Simulation summary

compound	symmetry	method	bulk modulus [GPa]
TiSiC<sub>2</sub>	P3m1	MACE-MPA-0 (machine-learned potential)	176
Li<sub>2</sub>ReMoO<sub>6</sub>	R-3	MACE-MPA-0 (machine-learned potential)	129